Simulation summary

A15 vanadium-gallium / PBE (remark: doubtful: it includes the strain energy of another functional's geometry) / heat of formation: -0.18 eV/atom